Calculated properties

Formula; Case; Theory; Bond length r(C–Ta) in the defect centre [Å]; net integrated spin magnetization [μB]
ferroelectric orthorhombic HfO2; tantalum at the hafnium position neighboring carbon at the oxygen position, charge -1, at a 4-fold site of O, C1 symmetry; r2SCAN; 1.931; 0